Simulation summary

At the r²SCAN+rVV10 level, PtTaS4 in P2/m shows a density of states within about 0.2 eV of the Fermi level of 0.529 states/eV per atom. According to WC, ordered Ta0.5Nb0.5Co3 in P4/mmm has a density of states within about 0.2 eV of the Fermi level of 1.017 states/eV per atom. According to DFT (LDA), CrTi2HfN4 in P2/m (+1.6% biaxial strain in the (001) plane) has a density of states within about 0.2 eV of the Fermi level of 0.442 states/eV per atom, a spin polarisation near the Fermi level of -14.45 %, a largest spin moment on one atom of 1.345 μB, an energy relative to the unstrained cell of 8.069 meV/atom and a mean in-plane stress, positive in tension of 8.548 GPa. According to DFT-PBE, β-MoB in Cmcm has a density of states within about 0.2 eV of the Fermi level of 0.460 states/eV per atom, a mean Fermi velocity of 5.702 10⁵ m/s, a Drude plasma energy (mean over directions) of 6.691 eV and a resistivity times mean free path, ρλ (mean over directions) of 7.180 10⁻¹⁶ Ω m². At the DFT (r2SCAN) level, ordered Sn0.25Ge0.75 in R3m (ε_[11-20] = -0.5%, uniaxial) shows a density of states within about 0.2 eV of the Fermi level of 0.034 states/eV per atom, an energy relative to the unstrained cell of 0.284 meV/atom and a uniaxial stress, positive in tension of -0.515 GPa. According to DFT-PBEsol, ordered Ge1.5Si1.5C in R3m has a density of states within about 0.2 eV of the Fermi level of 0.155 states/eV per atom. According to DFT-PBEsol, D019 SnTi3 in P63/mmc (under 6 GPa) has a density of states within about 0.2 eV of the Fermi level of 0.983 states/eV per atom and a melting point of 1973 K. In experiments on SnTi3 (P63/mmc) at ambient pressure, the melting point is 1670 °C, or 1943 K. At the DFT-PBE level, Heusler MnRu2Si in Fm-3m shows a density of states within about 0.2 eV of the Fermi level of 0.577 states/eV per atom, a mean Fermi velocity of 2.958 10⁵ m/s, a spin polarisation near the Fermi level of 95.66 % and a largest spin moment on one atom of 2.795 μB. According to DFT-PBEsol, HfMoPt8 in P-1 (+1.2% uniaxial strain along [001]) has a density of states within about 0.2 eV of the Fermi level of 1.038 states/eV per atom, an energy relative to the unstrained cell of 1.896 meV/atom and a uniaxial stress, positive in tension of 3.272 GPa. According to r²SCAN+SOC, an atomically thin sheet of MoReTe4 has a density of states within about 0.2 eV of the Fermi level of 0.326 states/eV per atom. According to LDA (VWN), Cu2NiCo in Cmmm has a density of states within about 0.2 eV of the Fermi level of 1.282 states/eV per atom, a mean Fermi velocity of 2.329 10⁵ m/s, a spin polarisation near the Fermi level of -66.47 % and a largest spin moment on one atom of 1.616 μB. At the DFT-PBE level, Bi2Co2BaO in P4/mmm (biaxially strained by -0.75% in the (001) plane) shows a density of states within about 0.2 eV of the Fermi level of 1.089 states/eV per atom, a spin polarisation near the Fermi level of -31.10 %, a largest spin moment on one atom of 1.383 μB, an energy relative to the unstrained cell of 0.854 meV/atom and a mean in-plane stress, positive in tension of -0.658 GPa. According to DFT-PBEsol, Al2Co3Hf in P6/mmm has a density of states within about 0.2 eV of the Fermi level of 0.846 states/eV per atom, a spin polarisation near the Fermi level of -31.11 % and a largest spin moment on one atom of 0.206 μB. At the DFT (r2SCAN) level, Ga3YTe4 in I422 shows a density of states within about 0.2 eV of the Fermi level of 0.341 states/eV per atom. According to DFT-PBE, RuTiSr2O6 in P4/mmm has a density of states within about 0.2 eV of the Fermi level of 0.385 states/eV per atom. At the DFT-PBEsol level, HfZr2VN4 in Pmm2 (on the lattice of HfZr2TiN4) shows a density of states within about 0.2 eV of the Fermi level of 0.445 states/eV per atom, a spin polarisation near the Fermi level of 18.84 % and a largest spin moment on one atom of 1.158 μB. According to DFT (r2SCAN), CrSi2-type Sn2Hf (biaxially strained by -1.2% in the (0001) plane) has a density of states within about 0.2 eV of the Fermi level of 0.376 states/eV per atom and a mean in-plane stress, positive in tension of -3.081 GPa. At the DFT (LDA) level, SnInAu2 in P4mm (under 4 GPa) shows a density of states within about 0.2 eV of the Fermi level of 0.329 states/eV per atom and a mean Fermi velocity of 10.18 10⁵ m/s. According to PW91, NiSi in Pmmn (uniaxial ε_[010] = +3.6%, ε⊥ = 0) has a density of states within about 0.2 eV of the Fermi level of 0.299 states/eV per atom and a mean Fermi velocity of 5.595 10⁵ m/s. At the DFT-PBEsol level, an atomically thin sheet of SnZrTe4 (isotropic in-plane strain of -1%) (remark: doubtful) shows a density of states within about 0.2 eV of the Fermi level of 0.353 states/eV per atom. According to AM05, TiZrHfN3 in P3m1 (ε_[11-20] = +2.4%, uniaxial) has a density of states within about 0.2 eV of the Fermi level of 0.341 states/eV per atom. At the DFT-PBE level, Ga2SrLi2 in I4/mmm (biaxially strained by +2% in the (001) plane) shows a density of states within about 0.2 eV of the Fermi level of 0.313 states/eV per atom, an energy relative to the unstrained cell of 3.144 meV/atom and a mean in-plane stress, positive in tension of 1.058 GPa. At the LAK level, SnHg2Se2Te in Imm2 shows a density of states within about 0.2 eV of the Fermi level of 0.288 states/eV per atom. According to DFT-PBEsol, Hf3NbN4 in Pm-3m has a density of states within about 0.2 eV of the Fermi level of 0.388 states/eV per atom. According to DFT-PBE, SnMgGe2Sb4 in Cm has a density of states within about 0.2 eV of the Fermi level of 0.406 states/eV per atom. According to DFT-PBEsol, cubic perovskite BiKO3 has a density of states within about 0.2 eV of the Fermi level of 0.387 states/eV per atom. According to TPSS, MnBN2 in P-3m1 (under 8 GPa) has a density of states within about 0.2 eV of the Fermi level of 0.498 states/eV per atom. At the LDA (VWN) level, cubic TaN shows a density of states within about 0.2 eV of the Fermi level of 0.424 states/eV per atom. At the DFT-PBE level, VTaZrY in Pmm2 (at the lattice parameters of ScZrTaV) shows a density of states within about 0.2 eV of the Fermi level of 1.050 states/eV per atom and a mean Fermi velocity of 3.202 10⁵ m/s. According to PW91, WNaK2F6 in Fm-3m has a density of states within about 0.2 eV of the Fermi level of 1.641 states/eV per atom. According to r²SCAN+D3(BJ), PbSn2Si in P3m1 (under 4.5 GPa) has a density of states within about 0.2 eV of the Fermi level of 0.188 states/eV per atom and a mean Fermi velocity of 4.731 10⁵ m/s. At the DFT-PBEsol level, Ta4HfC5 in R-3m shows a density of states within about 0.2 eV of the Fermi level of 0.272 states/eV per atom.